DFT results

initially bare wurtzite ZnO(10-10) with 4.5 O/nm² each replaced by 2 F, 1.34 nm² cell; r²SCAN+rVV10 (remark: from a provisional projection); ICOHP(F-Zn), mean for added F bonded to 3 Zn -1.20 eV; mean BO(F–Zn) by ICOBI, added F bonded to 3 Zn 0.13